Simulation summary

AuPO4 (C2/c) / r2SCAN / bulk modulus: 33 GPa
AgMgInTe3 (Cm) / r2SCAN / bulk modulus: 39 GPa
Sr6Y2Al4O15 (C2) / r2SCAN+rVV10 / bulk modulus: 105 GPa
Hf3CoGe3 (C2/m) / r2SCAN / bulk modulus: 154 GPa
BiSb3Se6 (P2_1/m) / r2SCAN+rVV10 / bulk modulus: 28 GPa
Cu8Fe2O5(PO4)4 (C2) / r2SCAN+U / bulk modulus: 109 GPa
La3SiN (Pnma) / r2SCAN+rVV10 / bulk modulus: 75 GPa
eta-Hf3N2 / r2SCAN / bulk modulus: 223 GPa
Ag2HgI4 (silver tetraiodomercurate) (P-42m) / r2SCAN+rVV10 / bulk modulus: 20 GPa
CdGaAsS (Pmn2_1) / r2SCAN+rVV10 / bulk modulus: 68 GPa
CdBe3Te4 (P-43m) / r2SCAN / bulk modulus: 53 GPa
Pb2WO5 (C2/m) / r2SCAN / bulk modulus: 35 GPa
MnCo3Ge2 (P-3m1) / r2SCAN / bulk modulus: 193 GPa
InAsO3 (R3m) / r2SCAN / bulk modulus: 89 GPa
BaZnPF (P4/nmm) / r2SCAN+rVV10 / bulk modulus: 63 GPa
Pd2Ag2Al (I4/mmm) / r2SCAN / bulk modulus: 135 GPa